Calculated properties

1. A15 Cr3Ge, Ga at the Cr position, sublattice concentration 1/24: DFT-r2SCAN substitutional energy 1.29 eV
2. Sc4Rh5In (P4/mmm), (110) surface, 4.5 Å film: DFT-PBEsol surface energy γ 1.61 J/m²
3. RhO2 (Pa-3), (111) surface, 8.3 Å film: WC (remark: doubtful: it includes the strain energy of another functional's geometry) surface energy γ 1.55 J/m²
4. Ni3Sn (P63/mmc), Fe substituting for Sn, 1 in 6: DFT-HSE06 (remark: doubtful: the cells may be in different spin or electronic states, so their differences needn't come from the stated change) substitutional energy -0.80 eV